Computed values

compound & symmetry & theory & distance to the next valence band [eV] \\
\hline
Fr3K(SeO3)2 & P-3m1, trigonal & r²SCAN & 0.00 \\
SrS2 & C2/c, monoclinic & r2SCAN+rVV10 & 0.22 \\
Mg2ZnP2 & P3m1, trigonal & r²SCAN & 0.01 \\
Chevrel-phase MgMo3Se4 & P-1, triclinic & r²SCAN & 0.12 \\
Tc2O7 & Pbca & r2SCAN+rVV10 & 0.00 \\
InTa3(PO4)6 & Pc, monoclinic & r²SCAN & 0.00 \\
TlBaPaS4 & I4mm, tetragonal & r2SCAN+rVV10 & 0.29 \\
C6H20N3O8P & P21, monoclinic & r2SCAN+rVV10 & 0.00 \\
Sr(BrO3)2 & Cc & r²SCAN & 0.00 \\
Ba3SrCa2Te6 & C2/m, monoclinic & r2SCAN+rVV10 & 0.00 \\
SrHoAgTe3 & P21/m, monoclinic & r2SCAN+rVV10 & 0.11 \\
Ge3SiTe4 & Pmn21 & r2SCAN+rVV10 & 0.00 \\